Formula & Space group & Case & Functional & (−/2−) level relative to the valence band maximum [eV] & (−/2−) level's depth below the conduction band minimum [eV] \\
\hline
monoclinic BaSi(PO$_{4}$)$_{2}$ & C2/m & V$_{Ba}$ & r2SCAN with HSE06 band edges & 1.88 & 5.52 \\